Q: What does PBEsol+DMFT give for F substituting for O (site 4 of 4) in K6CuSi2O8 [P-1] (1 in 16)?
A: The largest lasting magnetic moment of any d shell in the paramagnetic regime is 0.825 μ_B and the max. d-shell μ_inst is 0.930 μ_B.

Q: What does PBEsol+DMFT give for the (0 0 1) facet of Ir₂MnNi₆ [P1̄] (t_film = 5.4 Å) (remark: not the ground state)?
A: The largest lasting magnetic moment of any d shell in the paramagnetic regime is 3.352 μ_B and the max. d-shell μ_inst is 3.560 μ_B.

Q: What does PBEsol+DMFT give for S₂Se₂VW [P1]?
A: The largest lasting magnetic moment of any d shell in the paramagnetic regime is 0.382 μ_B and the max. d-shell μ_inst is 1.840 μ_B.

Task: estimate the PBEsol+DMFT result for the (1 1 0) facet of NbRu₂Zr [Fm3̄m] (t_film = 6.7 Å).
Answer: largest lasting magnetic moment of any d shell in the paramagnetic regime 0.145 μ_B, max. d-shell μ_inst 1.758 μ_B and m*/m_band 1.123

Task: estimate the PBEsol+DMFT result for NiTaTi₂ [P4/mmm].
Answer: largest lasting magnetic moment of any d shell in the paramagnetic regime 0.134 μ_B, max. d-shell μ_inst 1.630 μ_B and m*/m_band 1.173

Q: What does PBEsol+DMFT give for the (0 0 1) facet of FeLuO₃ orthoferrite (t_film = 10.1 Å)?
A: The largest lasting magnetic moment of any d shell in the paramagnetic regime is 4.693 μ_B and the max. d-shell μ_inst is 4.721 μ_B.

Task: estimate the PBEsol+DMFT result for a N dopant on an O site (NO) in anti-CdI2-type OTi₂ [P3̄m1] (N doping level: 25%).
Answer: largest lasting magnetic moment of any d shell in the paramagnetic regime 0.076 μ_B and max. d-shell μ_inst 1.582 μ_B

Q: What does PBEsol+DMFT give for an Au dopant on a Pd site (AuPd) in AlPd₂SbTi₂ [I4̄2d] (site fraction 1/8)?
A: The largest lasting magnetic moment of any d shell in the paramagnetic regime is 0.177 μ_B and the max. d-shell μ_inst is 1.643 μ_B.

Task: estimate the PBEsol+DMFT result for a neutral Fe-on-Al antisite in Fe2Ir4GaAl [P4/mmm] (32-atom cell).
Answer: largest lasting magnetic moment of any d shell in the paramagnetic regime 2.887 μ_B and max. d-shell μ_inst 3.033 μ_B

Task: estimate the PBEsol+DMFT result for an Ir dopant on a Cu site (IrCu) in Cu₂OTi₄ [Fd3̄m] (site fraction 1/8).
Answer: largest lasting magnetic moment of any d shell in the paramagnetic regime 0.430 μ_B and max. d-shell μ_inst 1.688 μ_B

Task: estimate the PBEsol+DMFT result for a C dopant on a N site (C_{N}) (site 1 of 5) in Hf₂N₅TiV₂ [R3m] (site fraction 1/20).
Answer: largest lasting magnetic moment of any d shell in the paramagnetic regime 1.265 μ_B and max. d-shell μ_inst 2.125 μ_B

Q: What does PBEsol+DMFT give for MnNi₆Zn [P4/mmm]?
A: The largest lasting magnetic moment of any d shell in the paramagnetic regime is 3.377 μ_B and the max. d-shell μ_inst is 3.578 μ_B.

Q: What does PBEsol+DMFT give for Co₁₂Ge₁₁Mn₁₂W [P6̄2m]?
A: The largest lasting magnetic moment of any d shell in the paramagnetic regime is 2.787 μ_B and the max. d-shell μ_inst is 3.120 μ_B.

Q: What does PBEsol+DMFT give for CrN₂ [P6̄m2]?
A: The largest lasting magnetic moment of any d shell in the paramagnetic regime is 0.000 μ_B and the max. d-shell μ_inst is 1.814 μ_B.

Task: estimate the PBEsol+DMFT result for a Ti dopant on a Ta site (TiTa) in hexagonal B₂Ta (site fraction 1/8).
Answer: largest lasting magnetic moment of any d shell in the paramagnetic regime 0.057 μ_B and max. d-shell μ_inst 1.563 μ_B

Task: estimate the PBEsol+DMFT result for a neutral native Co interstitial (Coᵢ) in BiCo₂O₆ [P3̄1m] (27 atoms/cell).
Answer: largest lasting magnetic moment of any d shell in the paramagnetic regime 0.152 μ_B and max. d-shell μ_inst 1.233 μ_B

Q: What does PBEsol+DMFT give for the (0 0 1) facet of Fe₂IrRh₆ [C2/m] (t_film = 6.4 Å)?
A: The largest lasting magnetic moment of any d shell in the paramagnetic regime is 2.756 μ_B and the max. d-shell μ_inst is 2.953 μ_B.

Q: What does PBEsol+DMFT give for Mn substituting for Na in NaLaNiWO6 [P21/m] (1 in 4)?
A: The largest lasting magnetic moment of any d shell in the paramagnetic regime is 4.861 μ_B and the max. d-shell μ_inst is 4.876 μ_B.

Q: What does PBEsol+DMFT give for Co₂Fe₂Mn₂SiSn [P4̄m2]?
A: The largest lasting magnetic moment of any d shell in the paramagnetic regime is 2.351 μ_B and the max. d-shell μ_inst is 2.603 μ_B.

Task: estimate the PBEsol+DMFT result for Fe₁₃Ge₃ [Pm3̄m].
Answer: largest lasting magnetic moment of any d shell in the paramagnetic regime 2.419 μ_B and max. d-shell μ_inst 2.648 μ_B

Q: What does PBEsol+DMFT give for Pd₂SnTi [I4/mmm]?
A: The largest lasting magnetic moment of any d shell in the paramagnetic regime is 0.220 μ_B, the max. d-shell μ_inst is 1.635 μ_B and the m*/m_band is 1.222.

Task: estimate the PBEsol+DMFT result for CoCuIn3 [P3m1].
Answer: largest lasting magnetic moment of any d shell in the paramagnetic regime 0.206 μ_B, max. d-shell μ_inst 1.394 μ_B and m*/m_band 1.353

Task: estimate the PBEsol+DMFT result for Se substituting for Te in Sc2MnTeO8 [Cmmm] (1 in 4).
Answer: largest lasting magnetic moment of any d shell in the paramagnetic regime 3.000 μ_B and max. d-shell μ_inst 3.196 μ_B

Task: estimate the PBEsol+DMFT result for a neutral O vacancy (site 3 of 8) in HfTiSi2O8 [Cm] (36-atom cell).
Answer: largest lasting magnetic moment of any d shell in the paramagnetic regime 0.875 μ_B and max. d-shell μ_inst 1.266 μ_B